DFT results

r2SCAN meta-GGA run on Ag₆AlSb (P4/mmm) finished: stiffness coefficient c11 = 123 GPa, stiffness coefficient c12 = 88.6 GPa, stiffness coefficient c13 = 80.5 GPa, stiffness coefficient c33 = 119 GPa, stiffness coefficient c44 = 29.8 GPa, stiffness coefficient c66 = 42.1 GPa
r2SCAN+rVV10 run on Sr₃AlSb₃ (Cmce) finished: Bader volume averaged over Sr sites = 21.8 Å3, Bader volume averaged over Al sites = 10.1 Å3, Bader volume averaged over Sb sites = 54.4 Å3
r2SCAN meta-GGA run on VRu₂Pt (P4/mmm) finished: modulus of rigidity = 180 GPa, elastic modulus (E) = 450 GPa, Poisson's coefficient ν = 0.25, volumetric mass density = 13.5 g/cm^3, bulk modulus −V(∂P/∂V) = 300 GPa, universal elastic anisotropy index = 0.52
r2SCAN+rVV10 run on Sr2RhPt3Bi4 (P-4m2) finished: Bader volume averaged over Sr sites = 20.2 Å3, Bader volume averaged over Rh sites = 23.3 Å3, Bader volume averaged over Pt sites = 27.5 Å3, Bader volume averaged over Bi sites = 25.9 Å3
r2SCAN meta-GGA run on Ca₆Si₂O (Fm-3m) finished: average electron effective mass = 0.17 m_0
r2SCAN meta-GGA run on Ca₂NiPt₄Sn₃ (P-4m2) finished: optical absorption per unit volume of a small spherical particle in water between 400 and 700 nm = 25 μm²/μm³, optical absorption per unit volume of a small spherical particle in water between 700 and 1350 nm = 5.8 μm²/μm³
r2SCAN meta-GGA run on Ni₂Rh₇Ir₂ (P-1) finished: magnetic moment = 0.24 μ_B/atom
r2SCAN meta-GGA run on TmH₃ (thulium trihydride) (P-3c1) finished: volume = 8.9 Å3/atom
r2SCAN+rVV10 run on Cs2TeBr4Cl2 (I4/mmm) finished: B/G ratio = 1.77, longitudinal speed of sound = 2.52 km/s, transverse speed of sound = 1.43 km/s, mean sound velocity vm = 1.59 km/s, Debye temperature θD = 146 K, amorphous limit of the lattice thermal conductivity = 0.28 W m-1 K-1
r2SCAN+rVV10 run on C₁₈H₆F₁₀ (P-1) finished: Bader volume averaged over C sites = 9.2 Å3, Bader volume averaged over H sites = 6.6 Å3, Bader volume averaged over F sites = 15.3 Å3
r2SCAN+rVV10 shifted to the HSE06 gap run on C₂₈H₂₀Fe₂N₄O₂₀Sr (P-1) finished: refractive index at 589 nm for light polarized at 34° to b = 1.68, n (λ = 589 nm, E at 39° to a) = 1.74, refractive index at 589 nm for light polarized at 58° to b = 1.88
HSE06 hybrid DFT run on Ti3O5 (P2/c) finished: maximum magnitude of the atomic-sphere moment μ(Ti) = 0.65 Bohr magnetons